Relaxed structures from a DFT study of a neutral Sn atom on Si's site in clean Si(001)-2×1, strained by +3.0% in its plane

They can include metastable forms and reference structures, such as a clean host or a free molecule. Learned potentials proposed many of the starting structures, and made any amorphous part.

A slab (H32Si223Sn), relaxed in r2SCAN+rVV10 with the first 64 atoms held:
256
Lattice="15.836 0 0 0 15.836 0 0 0 30" pbc="T T F"
H 1.154 1.98 6
H 2.805 1.98 6
H 5.113 1.98 6
H 6.764 1.98 6
H 9.072 1.98 6
H 10.723 1.98 6
H 13.031 1.98 6
H 14.682 1.98 6
H 1.154 5.939 6
H 2.805 5.939 6
H 5.113 5.939 6
H 6.764 5.939 6
H 9.072 5.939 6
H 10.723 5.939 6
H 13.031 5.939 6
H 14.682 5.939 6
H 1.154 9.898 6
H 2.805 9.898 6
H 5.113 9.898 6
H 6.764 9.898 6
H 9.072 9.898 6
H 10.723 9.898 6
H 13.031 9.898 6
H 14.682 9.898 6
H 1.154 13.857 6
H 2.805 13.857 6
H 5.113 13.857 6
H 6.764 13.857 6
H 9.072 13.857 6
H 10.723 13.857 6
H 13.031 13.857 6
H 14.682 13.857 6
Si 0 1.98 6.942
Si 3.959 1.98 6.942
Si 7.918 1.98 6.942
Si 11.877 1.98 6.942
Si 0 5.939 6.942
Si 3.959 5.939 6.942
Si 7.918 5.939 6.942
Si 11.877 5.939 6.942
Si 0 9.898 6.942
Si 3.959 9.898 6.942
Si 7.918 9.898 6.942
Si 11.877 9.898 6.942
Si 0 13.857 6.942
Si 3.959 13.857 6.942
Si 7.918 13.857 6.942
Si 11.877 13.857 6.942
Si 0 0 8.273
Si 3.959 0 8.273
Si 7.918 0 8.273
Si 11.877 0 8.273
Si 0 3.959 8.273
Si 3.959 3.959 8.273
Si 7.918 3.959 8.273
Si 11.877 3.959 8.273
Si 0 7.918 8.273
Si 3.959 7.918 8.273
Si 7.918 7.918 8.273
Si 11.877 7.918 8.273
Si 0 11.877 8.273
Si 3.959 11.877 8.273
Si 7.918 11.877 8.273
Si 11.877 11.877 8.273
Si 1.98 0 9.597
Si 5.939 0 9.605
Si 9.897 0 9.597
Si 13.856 0 9.605
Si 1.98 3.959 9.597
Si 5.939 3.959 9.604
Si 9.897 3.959 9.597
Si 13.856 3.959 9.605
Si 1.98 7.918 9.597
Si 5.939 7.918 9.605
Si 9.898 7.918 9.597
Si 13.856 7.918 9.605
Si 1.98 11.877 9.597
Si 5.939 11.877 9.605
Si 9.897 11.877 9.597
Si 13.856 11.877 9.605
Si 1.98 1.98 10.922
Si 5.939 1.98 10.936
Si 9.897 1.98 10.921
Si 13.856 1.98 10.936
Si 1.98 5.939 10.921
Si 5.939 5.938 10.936
Si 9.897 5.938 10.921
Si 13.856 5.938 10.936
Si 1.98 9.897 10.922
Si 5.939 9.897 10.935
Si 9.897 9.897 10.921
Si 13.856 9.897 10.936
Si 1.981 13.857 10.921
Si 5.939 13.856 10.936
Si 9.896 13.856 10.921
Si 13.855 13.856 10.935
Si 0.009 1.979 12.256
Si 3.952 1.981 12.257
Si 7.926 1.98 12.257
Si 11.867 1.98 12.257
Si 0.009 5.938 12.256
Si 3.951 5.938 12.257
Si 7.927 5.938 12.257
Si 11.867 5.939 12.257
Si 0.009 9.897 12.256
Si 3.952 9.898 12.257
Si 7.926 9.897 12.257
Si 11.867 9.898 12.257
Si 0.008 13.856 12.253
Si 3.952 13.856 12.258
Si 7.926 13.856 12.257
Si 11.866 13.857 12.257
Si 3.946 0.001 13.585
Si 7.926 0 13.586
Si 11.859 0 13.584
Si 0.016 3.959 13.583
Si 3.952 3.96 13.586
Si 7.933 3.959 13.586
Si 11.867 3.96 13.586
Si 0.008 7.917 13.584
Si 3.945 7.918 13.585
Si 7.926 7.917 13.587
Si 11.86 7.918 13.585
Si 0.016 11.878 13.581
Si 3.953 11.876 13.587
Si 7.933 11.876 13.585
Si 11.866 11.877 13.585
Si 0.009 15.834 13.582
Si 5.936 0.001 14.889
Si 9.891 0.001 14.943
Si 13.851 0 14.881
Si 1.984 3.959 14.939
Si 5.945 3.96 14.889
Si 9.9 3.96 14.943
Si 13.861 3.96 14.884
Si 1.976 7.917 14.939
Si 5.934 7.917 14.888
Si 9.892 7.918 14.943
Si 13.851 7.918 14.884
Si 1.984 11.878 14.937
Si 5.946 11.876 14.89
Si 9.899 11.876 14.943
Si 13.861 11.879 14.881
Si 1.976 15.833 14.936
Si 5.941 1.981 16.207
Si 13.856 1.978 16.196
Si 5.939 5.939 16.207
Si 13.855 5.939 16.201
Si 5.94 9.895 16.207
Si 13.855 9.9 16.196
Si 5.942 13.857 16.205
Si 13.859 13.858 16.197
Si 1.976 1.976 16.274
Si 9.895 1.981 16.285
Si 1.979 5.938 16.28
Si 9.896 5.939 16.285
Si 1.976 9.899 16.276
Si 9.895 9.896 16.285
Si 1.986 13.856 16.279
Si 9.896 13.857 16.282
Si 3.996 1.971 17.562
Si 7.876 1.986 17.582
Si 11.921 1.98 17.566
Si 15.791 1.977 17.563
Si 4 5.936 17.572
Si 7.875 5.941 17.578
Si 11.919 5.939 17.572
Si 15.792 5.94 17.567
Si 3.996 9.9 17.564
Si 7.875 9.892 17.581
Si 11.921 9.9 17.566
Si 15.79 9.898 17.563
Si 4.006 13.853 17.574
Si 7.877 13.859 17.576
Si 11.921 13.858 17.564
Si 15.799 13.858 17.561
Si 4.046 -0.002 18.899
Si 7.889 0.004 18.908
Si 11.964 0.001 18.89
Si 3.978 3.946 18.889
Si 7.835 3.968 18.913
Si 11.91 3.957 18.898
Si 15.747 3.957 18.888
Si 4.029 7.924 18.889
Si 7.885 7.912 18.919
Si 11.959 7.922 18.894
Si 15.795 7.921 18.894
Si 3.996 11.872 18.904
Si 7.838 11.876 18.9
Si 11.915 11.881 18.893
Si 15.761 11.88 18.885
Si 15.811 15.834 18.892
Si 9.94 0.011 20.098
Si 1.935 3.951 20.091
Si 9.872 3.976 20.108
Si 2.001 7.92 20.091
Si 9.941 7.925 20.109
Si 1.947 11.874 20.096
Si 9.87 11.882 20.091
Si 2.017 15.833 20.096
Si 5.886 3.944 20.346
Si 13.827 3.96 20.349
Si 13.837 11.882 20.336
Si 13.894 15.832 20.339
Si 5.972 0.002 20.361
Si 5.946 7.926 20.35
Si 13.881 7.917 20.354
Si 5.915 11.868 20.361
Si 1.98 1.975 21.39
Si 9.909 1.992 21.394
Si 1.926 5.935 21.371
Si 9.953 5.954 21.402
Si 1.981 9.895 21.389
Si 9.915 9.912 21.395
Si 1.984 13.853 21.387
Si 9.907 13.863 21.386
Si 13.867 1.973 21.714
Si 5.78 5.935 21.687
Si 13.845 5.935 21.743
Si 13.869 9.911 21.714
Si 5.943 13.852 21.736
Si 13.866 13.855 21.721
Si 5.949 1.978 21.753
Si 5.951 9.89 21.755
Si 3.824 1.88 22.926
Si 11.771 1.881 22.906
Si 8.081 2.022 22.94
Si 0.13 2.069 22.912
Si 0.109 5.839 22.916
Si 3.734 6.04 22.904
Si 3.824 9.796 22.924
Si 11.777 9.82 22.914
Si 0.131 10 22.913
Si 8.083 10.021 22.935
Si 8.057 13.736 22.922
Si 0.136 13.755 22.913
Si 3.828 13.95 22.92
Si 11.76 13.958 22.911
Si 11.757 6.038 22.958
Sn 7.953 5.78 23.13
Si 2.916 3.947 23.63
Si 0.991 7.92 23.628
Si 2.945 11.875 23.632
Si 10.884 11.887 23.635
Si 1.01 15.831 23.63
Si 8.954 15.785 23.609
Si 10.897 3.93 23.675
Si 9.011 8.029 23.781
Si 11.177 -0.001 24.277
Si 0.698 3.953 24.266
Si 3.209 7.919 24.279
Si 11.261 7.961 24.32
Si 0.723 11.877 24.273
Si 8.659 11.889 24.301
Si 3.23 15.831 24.272
Si 8.731 3.712 24.517

A slab (H32Si223Sn), relaxed in r2SCAN+rVV10 with the first 64 atoms held:
256
Lattice="15.836 0 0 0 15.836 0 0 0 30" pbc="T T F"
H 1.154 1.98 6
H 2.805 1.98 6
H 5.113 1.98 6
H 6.764 1.98 6
H 9.072 1.98 6
H 10.723 1.98 6
H 13.031 1.98 6
H 14.682 1.98 6
H 1.154 5.939 6
H 2.805 5.939 6
H 5.113 5.939 6
H 6.764 5.939 6
H 9.072 5.939 6
H 10.723 5.939 6
H 13.031 5.939 6
H 14.682 5.939 6
H 1.154 9.898 6
H 2.805 9.898 6
H 5.113 9.898 6
H 6.764 9.898 6
H 9.072 9.898 6
H 10.723 9.898 6
H 13.031 9.898 6
H 14.682 9.898 6
H 1.154 13.857 6
H 2.805 13.857 6
H 5.113 13.857 6
H 6.764 13.857 6
H 9.072 13.857 6
H 10.723 13.857 6
H 13.031 13.857 6
H 14.682 13.857 6
Si 0 1.98 6.942
Si 3.959 1.98 6.942
Si 7.918 1.98 6.942
Si 11.877 1.98 6.942
Si 0 5.939 6.942
Si 3.959 5.939 6.942
Si 7.918 5.939 6.942
Si 11.877 5.939 6.942
Si 0 9.898 6.942
Si 3.959 9.898 6.942
Si 7.918 9.898 6.942
Si 11.877 9.898 6.942
Si 0 13.857 6.942
Si 3.959 13.857 6.942
Si 7.918 13.857 6.942
Si 11.877 13.857 6.942
Si 0 0 8.273
Si 3.959 0 8.273
Si 7.918 0 8.273
Si 11.877 0 8.273
Si 0 3.959 8.273
Si 3.959 3.959 8.273
Si 7.918 3.959 8.273
Si 11.877 3.959 8.273
Si 0 7.918 8.273
Si 3.959 7.918 8.273
Si 7.918 7.918 8.273
Si 11.877 7.918 8.273
Si 0 11.877 8.273
Si 3.959 11.877 8.273
Si 7.918 11.877 8.273
Si 11.877 11.877 8.273
Si 1.98 0.001 9.597
Si 5.939 0 9.605
Si 9.898 0 9.597
Si 13.856 0.001 9.605
Si 1.979 3.959 9.597
Si 5.939 3.959 9.604
Si 9.897 3.959 9.597
Si 13.856 3.959 9.605
Si 1.98 7.918 9.597
Si 5.939 7.918 9.604
Si 9.898 7.918 9.597
Si 13.856 7.918 9.605
Si 1.98 11.877 9.597
Si 5.939 11.877 9.605
Si 9.897 11.877 9.597
Si 13.856 11.877 9.605
Si 1.98 1.98 10.923
Si 5.94 1.98 10.936
Si 9.897 1.98 10.922
Si 13.856 1.98 10.936
Si 1.98 5.938 10.922
Si 5.939 5.938 10.935
Si 9.897 5.938 10.922
Si 13.856 5.938 10.936
Si 1.98 9.897 10.922
Si 5.939 9.897 10.935
Si 9.897 9.897 10.921
Si 13.856 9.897 10.935
Si 1.98 13.857 10.922
Si 5.939 13.857 10.935
Si 9.896 13.857 10.921
Si 13.854 13.857 10.935
Si 0.008 1.98 12.257
Si 3.953 1.981 12.257
Si 7.927 1.98 12.258
Si 11.867 1.981 12.258
Si 0.008 5.938 12.256
Si 3.952 5.938 12.257
Si 7.927 5.938 12.257
Si 11.867 5.938 12.257
Si 0.008 9.897 12.255
Si 3.952 9.896 12.256
Si 7.927 9.896 12.257
Si 11.867 9.897 12.257
Si 0.007 13.857 12.253
Si 3.953 13.858 12.257
Si 7.927 13.857 12.257
Si 11.866 13.857 12.256
Si 3.949 0.003 13.585
Si 7.928 0 13.586
Si 11.86 0.001 13.585
Si 0.014 3.96 13.586
Si 3.954 3.96 13.588
Si 7.935 3.959 13.587
Si 11.867 3.96 13.587
Si 0.008 7.917 13.585
Si 3.947 7.916 13.585
Si 7.927 7.917 13.587
Si 11.86 7.918 13.585
Si 0.011 11.878 13.58
Si 3.951 11.876 13.583
Si 7.933 11.876 13.583
Si 11.865 11.877 13.584
Si 0.008 15.834 13.583
Si 5.938 0.002 14.891
Si 9.892 0.002 14.944
Si 13.851 -0.001 14.883
Si 1.984 3.96 14.939
Si 5.947 3.96 14.891
Si 9.901 3.96 14.945
Si 13.86 3.96 14.888
Si 1.977 7.917 14.937
Si 5.937 7.916 14.89
Si 9.893 7.917 14.943
Si 13.85 7.918 14.885
Si 1.981 11.878 14.931
Si 5.944 11.875 14.884
Si 9.899 11.875 14.941
Si 13.857 11.877 14.883
Si 1.978 15.834 14.935
Si 5.947 1.983 16.211
Si 13.855 1.977 16.2
Si 5.946 5.937 16.212
Si 13.854 5.941 16.205
Si 5.938 9.897 16.203
Si 13.85 9.898 16.199
Si 5.94 13.854 16.201
Si 13.855 13.857 16.199
Si 1.978 1.977 16.273
Si 9.899 1.981 16.287
Si 1.98 5.939 16.279
Si 9.9 5.939 16.288
Si 1.974 9.901 16.27
Si 9.894 9.896 16.284
Si 1.984 13.854 16.273
Si 9.896 13.856 16.281
Si 3.998 1.973 17.561
Si 7.884 1.986 17.588
Si 11.922 1.981 17.573
Si 15.794 1.977 17.562
Si 4.003 5.939 17.57
Si 7.884 5.94 17.586
Si 11.92 5.94 17.579
Si 15.794 5.94 17.567
Si 3.992 9.907 17.557
Si 7.872 9.894 17.575
Si 11.915 9.895 17.572
Si 15.789 9.897 17.56
Si 4.004 13.849 17.567
Si 7.875 13.854 17.57
Si 11.917 13.858 17.568
Si 15.799 13.858 17.557
Si 11.954 -0.001 18.898
Si 3.983 3.949 18.888
Si 7.863 3.967 18.928
Si 11.918 3.958 18.903
Si 15.751 3.957 18.886
Si 4.021 7.934 18.879
Si 7.884 7.92 18.916
Si 11.943 7.921 18.909
Si 15.79 7.922 18.893
Si 3.997 11.874 18.905
Si 7.839 11.874 18.899
Si 11.912 11.878 18.895
Si 15.765 11.879 18.878
Si 4.04 15.83 18.887
Si 7.889 15.831 18.902
Si 15.808 15.833 18.888
Si 1.939 3.952 20.09
Si 9.9 3.971 20.143
Si 1.997 7.923 20.087
Si 9.922 7.929 20.135
Si 1.948 11.874 20.095
Si 9.867 11.876 20.095
Si 2.015 15.831 20.091
Si 9.928 15.822 20.111
Si 5.899 3.95 20.338
Si 5.938 7.943 20.332
Si 13.844 11.881 20.326
Si 5.965 15.824 20.341
Si 13.893 15.831 20.338
Si 13.838 3.959 20.351
Si 13.877 7.917 20.356
Si 5.918 11.871 20.362
Si 1.983 1.974 21.384
Si 9.967 1.972 21.406
Si 1.923 5.938 21.368
Si 9.971 5.951 21.431
Si 1.982 9.896 21.388
Si 9.916 9.917 21.407
Si 9.909 13.844 21.393
Si 1.987 13.854 21.386
Si 5.924 1.968 21.718
Si 13.871 1.969 21.714
Si 13.843 5.937 21.744
Si 5.754 5.954 21.656
Si 13.876 9.916 21.707
Si 13.874 13.848 21.709
Si 5.948 13.855 21.738
Si 5.953 9.895 21.759
Si 3.821 1.874 22.923
Si 8.052 1.9 22.883
Si 11.789 1.928 22.922
Si 0.134 2.068 22.905
Si 0.106 5.841 22.913
Si 3.727 6.05 22.899
Si 3.825 9.796 22.924
Si 11.793 9.835 22.914
Si 0.133 9.998 22.912
Si 8.06 13.73 22.934
Si 0.139 13.755 22.91
Si 11.776 13.934 22.901
Si 3.832 13.952 22.918
Si 11.762 5.969 22.968
Si 8.08 10.075 22.957
Sn 7.897 5.971 23.121
Si 2.924 3.95 23.619
Si 0.993 7.919 23.628
Si 2.952 11.876 23.631
Si 10.882 11.884 23.632
Si 9.038 15.736 23.579
Si 1.014 15.831 23.625
Si 9.112 3.806 23.706
Si 9.105 8.136 23.739
Si 11.33 3.92 24.136
Si 11.24 15.829 24.242
Si 0.707 3.952 24.256
Si 3.213 7.922 24.288
Si 11.325 7.949 24.288
Si 0.729 11.877 24.266
Si 3.235 15.829 24.279
Si 8.653 11.914 24.353

A slab (H32Si223Sn), relaxed in r2SCAN+rVV10 with the first 64 atoms held:
256
Lattice="15.836 0 0 0 15.836 0 0 0 30" pbc="T T F"
H 1.154 1.98 6
H 2.805 1.98 6
H 5.113 1.98 6
H 6.764 1.98 6
H 9.072 1.98 6
H 10.723 1.98 6
H 13.031 1.98 6
H 14.682 1.98 6
H 1.154 5.939 6
H 2.805 5.939 6
H 5.113 5.939 6
H 6.764 5.939 6
H 9.072 5.939 6
H 10.723 5.939 6
H 13.031 5.939 6
H 14.682 5.939 6
H 1.154 9.898 6
H 2.805 9.898 6
H 5.113 9.898 6
H 6.764 9.898 6
H 9.072 9.898 6
H 10.723 9.898 6
H 13.031 9.898 6
H 14.682 9.898 6
H 1.154 13.857 6
H 2.805 13.857 6
H 5.113 13.857 6
H 6.764 13.857 6
H 9.072 13.857 6
H 10.723 13.857 6
H 13.031 13.857 6
H 14.682 13.857 6
Si 0 1.98 6.942
Si 3.959 1.98 6.942
Si 7.918 1.98 6.942
Si 11.877 1.98 6.942
Si 0 5.939 6.942
Si 3.959 5.939 6.942
Si 7.918 5.939 6.942
Si 11.877 5.939 6.942
Si 0 9.898 6.942
Si 3.959 9.898 6.942
Si 7.918 9.898 6.942
Si 11.877 9.898 6.942
Si 0 13.857 6.942
Si 3.959 13.857 6.942
Si 7.918 13.857 6.942
Si 11.877 13.857 6.942
Si 0 0 8.273
Si 3.959 0 8.273
Si 7.918 0 8.273
Si 11.877 0 8.273
Si 0 3.959 8.273
Si 3.959 3.959 8.273
Si 7.918 3.959 8.273
Si 11.877 3.959 8.273
Si 0 7.918 8.273
Si 3.959 7.918 8.273
Si 7.918 7.918 8.273
Si 11.877 7.918 8.273
Si 0 11.877 8.273
Si 3.959 11.877 8.273
Si 7.918 11.877 8.273
Si 11.877 11.877 8.273
Si 1.98 0 9.597
Si 5.939 0 9.604
Si 9.898 0 9.597
Si 13.857 0.001 9.604
Si 1.979 3.959 9.597
Si 5.938 3.959 9.605
Si 9.897 3.959 9.597
Si 13.856 3.959 9.605
Si 1.98 7.918 9.597
Si 5.939 7.918 9.605
Si 9.898 7.918 9.597
Si 13.857 7.918 9.605
Si 1.979 11.877 9.597
Si 5.938 11.877 9.604
Si 9.897 11.877 9.597
Si 13.856 11.876 9.604
Si 1.98 1.98 10.922
Si 5.938 1.98 10.936
Si 9.897 1.98 10.922
Si 13.856 1.98 10.936
Si 1.98 5.939 10.922
Si 5.938 5.939 10.936
Si 9.897 5.938 10.922
Si 13.856 5.939 10.936
Si 1.98 9.897 10.922
Si 5.939 9.897 10.936
Si 9.897 9.897 10.922
Si 13.856 9.897 10.936
Si 1.979 13.857 10.922
Si 5.938 13.857 10.934
Si 9.898 13.857 10.922
Si 13.856 13.857 10.931
Si 0.009 1.979 12.257
Si 3.951 1.98 12.257
Si 7.926 1.979 12.257
Si 11.868 1.98 12.258
Si 0.008 5.938 12.257
Si 3.951 5.939 12.257
Si 7.926 5.938 12.257
Si 11.869 5.939 12.257
Si 0.009 9.897 12.258
Si 3.951 9.898 12.257
Si 7.926 9.897 12.257
Si 11.868 9.898 12.257
Si 0.006 13.856 12.253
Si 3.951 13.857 12.256
Si 7.926 13.856 12.256
Si 11.871 13.857 12.253
Si 3.945 0 13.584
Si 7.925 -0.001 13.585
Si 11.864 -0.001 13.582
Si 0.015 3.959 13.586
Si 3.951 3.96 13.586
Si 7.933 3.959 13.586
Si 11.868 3.96 13.587
Si 0.009 7.917 13.587
Si 3.944 7.918 13.586
Si 7.926 7.918 13.586
Si 11.861 7.918 13.586
Si 0.013 11.879 13.582
Si 3.952 11.878 13.585
Si 7.932 11.877 13.584
Si 11.871 11.879 13.583
Si 0.006 15.834 13.583
Si 5.933 -0.001 14.888
Si 13.851 0.001 14.888
Si 1.984 3.959 14.941
Si 5.943 3.959 14.888
Si 9.9 3.96 14.942
Si 13.862 3.96 14.888
Si 1.977 7.918 14.942
Si 5.933 7.918 14.888
Si 9.893 7.918 14.942
Si 13.851 7.917 14.888
Si 1.981 11.88 14.935
Si 5.944 11.878 14.888
Si 9.904 11.881 14.934
Si 13.861 11.876 14.888
Si 1.973 15.832 14.934
Si 9.896 15.833 14.935
Si 5.938 1.979 16.205
Si 13.856 1.982 16.206
Si 5.938 5.939 16.205
Si 13.857 5.938 16.205
Si 5.939 9.898 16.205
Si 13.857 9.895 16.206
Si 5.939 13.856 16.208
Si 13.856 13.857 16.202
Si 1.973 1.972 16.272
Si 9.902 1.974 16.273
Si 1.983 5.938 16.285
Si 9.894 5.939 16.286
Si 1.975 9.904 16.273
Si 9.904 9.905 16.272
Si 1.983 13.856 16.28
Si 9.894 13.857 16.28
Si 3.989 1.969 17.56
Si 7.886 1.971 17.561
Si 11.916 1.982 17.572
Si 15.795 1.981 17.571
Si 4.005 5.936 17.578
Si 7.871 5.94 17.578
Si 11.917 5.937 17.572
Si 15.796 5.94 17.572
Si 3.991 9.906 17.561
Si 7.888 9.908 17.56
Si 11.918 9.896 17.571
Si 15.796 9.895 17.572
Si 4.002 13.855 17.577
Si 7.875 13.858 17.577
Si 11.915 13.857 17.565
Si 15.797 13.856 17.565
Si 4.04 0 18.904
Si 7.884 0.003 18.907
Si 11.954 -0.001 18.892
Si 3.976 3.94 18.889
Si 7.847 3.944 18.887
Si 11.903 3.962 18.906
Si 15.758 3.962 18.899
Si 4.03 7.933 18.886
Si 7.901 7.937 18.889
Si 11.956 7.914 18.899
Si 15.81 7.916 18.905
Si 3.992 11.875 18.907
Si 7.837 11.877 18.904
Si 11.906 11.879 18.894
Si 15.759 11.878 18.892
Si 15.807 15.834 18.894
Si 9.93 0.007 20.103
Si 1.944 3.962 20.115
Si 9.861 3.969 20.117
Si 2.016 7.908 20.116
Si 9.934 7.914 20.115
Si 1.946 11.871 20.103
Si 9.867 11.877 20.103
Si 2.01 15.834 20.102
Si 5.907 3.842 20.296
Si 13.827 3.96 20.349
Si 13.886 7.918 20.349
Si 5.97 8.034 20.295
Si 13.827 11.883 20.336
Si 13.885 15.83 20.335
Si 5.91 11.889 20.367
Si 5.967 15.824 20.368
Si 1.966 1.976 21.395
Si 9.899 1.985 21.399
Si 1.947 5.934 21.428
Si 9.93 5.943 21.429
Si 1.976 9.892 21.399
Si 9.912 9.9 21.394
Si 1.977 13.853 21.392
Si 9.9 13.86 21.391
Si 13.856 1.968 21.709
Si 13.857 5.938 21.735
Si 13.857 9.909 21.709
Si 5.938 13.856 21.742
Si 13.857 13.857 21.721
Si 5.939 1.952 21.755
Sn 5.938 5.939 21.838
Si 5.938 9.925 21.754
Si 3.801 1.904 22.929
Si 11.762 1.879 22.903
Si 0.109 2.066 22.91
Si 8.068 2.083 22.945
Si 0.098 5.833 22.941
Si 11.78 6.044 22.942
Si 3.808 9.796 22.944
Si 11.768 9.809 22.912
Si 0.114 10 22.904
Si 8.076 9.971 22.928
Si 0.126 13.751 22.913
Si 8.056 13.754 22.922
Si 3.821 13.959 22.924
Si 11.75 13.961 22.911
Si 8.216 5.813 23.088
Si 3.66 6.064 23.087
Si 2.935 11.882 23.627
Si 10.885 11.88 23.623
Si 0.993 15.83 23.625
Si 8.941 15.833 23.625
Si 2.855 3.949 23.708
Si 10.924 3.95 23.661
Si 0.951 7.929 23.662
Si 9.023 7.926 23.708
Si 3.21 0.008 24.264
Si 11.16 0.005 24.261
Si 0.628 3.932 24.303
Si 11.251 7.945 24.307
Si 0.714 11.872 24.267
Si 8.67 11.868 24.257
Si 8.731 3.896 24.391
Si 3.144 7.982 24.387
